Calculated properties

SiFI₃ adsorbed on the Si-terminated NiSi₂(111) surface by rev-vdW-DF2 (remark: this method missed its lab check on binding energies) → harmonic free energy of adsorption at 10 Pa (200 °C) 0.68 eV, harmonic free energy of adsorption at 10 Pa (300 °C) 0.95 eV, harmonic free energy of adsorption at 10 Pa (400 °C) 1.22 eV
CH₃CH₂CHCH₂/Rh(211) adsorption system by rev-vdW-DF2 (remark: this method missed its lab check on binding energies) → harmonic free energy of adsorption at 10 Pa (200 °C) -0.49 eV, harmonic free energy of adsorption at 10 Pa (300 °C) -0.22 eV, harmonic free energy of adsorption at 10 Pa (400 °C) 0.05 eV
HBr adsorbed on Si-terminated Mo5Si3(110) by rev-vdW-DF2 (remark: this method missed its lab check on binding energies) → harmonic free energy of adsorption at 10 Pa (200 °C) 0.68 eV, harmonic free energy of adsorption at 10 Pa (300 °C) 0.89 eV, harmonic free energy of adsorption at 10 Pa (400 °C) 1.10 eV
Al(acac)(CH3CH(CH2)CH3)2 on the mixed Al/Sc termination of Al3Sc(111), acac: acetylacetonate by r2SCAN+rVV10//rev-vdW-DF2 (remark: the same calculation in rev-vdW-DF2 missed its lab check on binding energies) → harmonic free energy of adsorption at 10 Pa (200 °C) -0.11 eV, harmonic free energy of adsorption at 10 Pa (300 °C) 0.23 eV, harmonic free energy of adsorption at 10 Pa (400 °C) 0.57 eV